{"formula": "Pb₃Sb₂Se₅Br₂", "sg": "P3̄m1, #164", "xc": "a calculation of effective masses (r2SCAN on HSE06+D3's structure, without spin-orbit coupling)", "average hole effective mass [m₀]": 0.74, "electron effective mass for density of states calculations [m₀]": 0.37, "smallest principal value of the conduction-band effective mass tensor [m₀]": 0.15, "maximum directional electron effective mass [m₀]": 38.15, "interband spacing to the next-higher band at the electron band edge [eV]": 0.69, "m*_DOS,h [m₀]": 2.13}
{"formula": "Ba₂Ta₂O₇", "sg": "Cmcm, #63", "xc": "r2SCAN+rVV10", "remark": "without LO-TO splitting", "highest phonon wavenumber at q = 0 (without LO–TO splitting) [cm^-1]": 874}
{"formula": "Rb₂NaBiBr₆", "sg": "Fm3̄m, #225", "xc": "DD-r2SCANH with spin-orbit coupling", "theoretical band gap Eg [eV]": 4.33}
{"formula": "Ru₂Ir₇C", "sg": "R3m, #160", "xc": "r2SCAN", "net magnetization [μ_B/atom]": 0.00}
{"formula": "SrNiSn₄", "sg": "Cmcm, #63", "xc": "PBE", "volume per atom [Å³/atom]": 25.2}
{"formula": "CeLuCo₄", "sg": "F4̄3m, #216", "xc": "r2SCAN", "net magnetization [μ_B/atom]": 0.51}
{"formula": "ZnP₂S₃", "sg": "P1̄, #2", "xc": "HSE06", "theoretical direct band gap [eV]": 1.59}
{"formula": "Na₆Te₅", "sg": "Imm2, #44", "xc": "r2SCAN", "theoretical band gap Eg [eV]": 0.21}